Simulation summary

Crystal	Symmetry	System	Theory	Remark	Result
Hf3ZrN4	Imm2	-	PET-OMat-S (machine-learned potential)	-	volume 11.8 Å³/atom
Ag₃Cu₂NiSn₂	Pmm2	-	GGA-PBEsol	-	energy of formation 0.01 eV/atom
BiO₆Pb₂Ta	P4/mmm	-	LAK	doubtful: it includes the strain energy of another functional's geometry	energy of formation -1.78 eV/atom
tetragonal zirconia	-	fixed SnO₂ cell	LDA	-	mean electron mass 0.78 m_e
MnNb	Cmmm	-	rSCAN	-	calculated band gap 0.00 eV
ordered Zn₀.₅Cd₀.₅Te	P4̄m2	-	PBE0@PBE	-	calculated band gap 2.45 eV
CHfO₆Si	P1	+3% biaxial strain parallel to (100), zero out-of-plane strain	GGA-PBE	-	hole mass (harmonic mean over directions) 2.529 m_e
TaNbV2O10	P4	+2.4% uniaxial strain along [001]	GGA-PBEsol	-	volume 13.4 Å³/atom
OSTa	Cmmm	at a pressure of 8 GPa	GGA-PBE	-	density of states within about 0.2 eV of the Fermi level 0.478 states/eV per atom
AsMn₂PSe₆	-	freestanding sheet, fixed Mn₂AsPS₆ cell	r2SCAN+rVV10	doubtful: a control may not isolate what it is meant to, or may not be quite as described	work function 4.85 eV
PtSSe₃V	P3m1	(0001) biaxial strain, ε = +1.6%	PBE+D3(BJ)	-	strain normal to the (0001) plane -1.711 %
ordered WS₀.₅Se₁.₅	Pmn2₁	-	r2SCAN+D3(BJ)	-	lattice constant a 3.266 Å; lattice constant b 12.96 Å; lattice constant c 5.650 Å; density 8.842 g/cm³; mean distance to the nearest neighbour 2.487 Å; shortest distance from S to its first shell of neighbours 2.410 Å